Simulation summary

monoclinic NbYO4 (P21, no. 4) was studied in r2SCAN+rVV10, where its hole mass (harmonic mean over directions) equals 1.736 m_e.

Within DFT-PBEsol, a (11-20)-oriented rhombohedral PtPdF6 surface (R-3, no. 148) (10.5 Å thick film) (remark: doubtful: the gap is so narrow that the bands may be crossed or inverted) is found to have a calculated smallest direct gap of 0.076 eV.